First-principles data

Calculations on W on Ga's site with added H near the interface of amorphous Al2O3 on β-Ga2O3(-201) (0.3 Å into the β-Ga2O3 from interface 1) with DFT-r2SCAN (remark: one site in one model; one charge is only metastable; not checked against measurements) yield a transition level above valence band of β-Ga2O3 (+1/0) of 3.10 eV.